DFT results

According to DFT (PBEsol), a single Mg adatom at an A step (with a square microfacet) of Al(111) (remark: the same calculation in r2SCAN+rVV10 missed its lab check on barriers) has a terrace migration energy for hopping, upper terrace of 0.016 eV, a barrier to adatom hopping along the ascending step edge, on the lower terrace side of 0.195 eV, a step-down diffusion barrier via the hopping mechanism, relative to the upper-edge site of 0.222 eV, an EES (hopping), descent saddle relative to terrace saddle of 0.184 eV, a step-edge exchange barrier for downward transport, referenced to the adatom at the upper edge of 0.110 eV and an Ehrlich–Schwoebel barrier for exchange (step-descent saddle energy minus terrace saddle energy) of 0.073 eV.